First-principles data

When Mg2Ag3PdZn2 (Fmmm, #69) is calculated with LDA (VWN) (remark: doubtful: it includes the strain energy of another functional's geometry), the mixing enthalpy with respect to P4/mmm MgAg2Zn and P4/mmm MgPd2Zn is 13.64 meV/atom.